| crystal | case | method | result |
|---|---|---|---|
| fourth intermediate in the aqueous cleavage of the Si-N bond of Si(NH2)2(OH)-NHSiH3 (a cluster model of silicon nitride) by HF with HCl | 3 further explicit waters, etchant at 1 mol/L, its parts already together, associative path; at this point: adduct | ωB97M-V/SMD//B3LYP-D4 | Si–N(leaving group) Wiberg bond index 0.46; intrinsic atomic orbital partial charge on the central silicon atom 1.81 e; IAO charge on the leaving N -0.93 e; bond order (Wiberg) of the new Si–F linkage 0.49 |
| third transition state for Si–N bond breaking in aqueous silicon nitride etching by H2O with the aid of H₂SO₄ (cluster model Si(NHSiH₃)₂(OH)-NHSiH₃) | 3 further explicit waters, etchant at 1 mol/L, its parts already together, associative path; at this point: 2 H transfers | ωB97M-V/SMD//B3LYP-D4 | Si–N(leaving group) Wiberg bond index 0.53; intrinsic atomic orbital partial charge on the central silicon atom 1.76 e; IAO charge on the leaving N -0.94 e |
| second intermediate in the aqueous cleavage of the Si-N bond of SiF3-NHSiH3 (a cluster model of silicon nitride) by water | 3 further explicit waters, in pure water, associative path; at this point: adduct | ωB97M-V/SMD//B3LYP-D4 | Si–N(leaving group) Wiberg bond index 0.73; intrinsic atomic orbital partial charge on the central silicon atom 1.96 e; IAO charge on the leaving N -1.19 e; bond order (Wiberg) of the new Si–O linkage 0.66 |
| fourth transition state in the aqueous cleavage of the Si-N bond of Si(NH2)2F-NHSiH3 (a cluster model of silicon nitride) by F⁻ | 2 further explicit waters, etchant at 1 mol/L, associative path; at this point: H transfer | ωB97M-V/SMD//B3LYP-D4 | Si–N(leaving group) Wiberg bond index 0.47; intrinsic atomic orbital partial charge on the central silicon atom 1.81 e; IAO charge on the leaving N -1.03 e |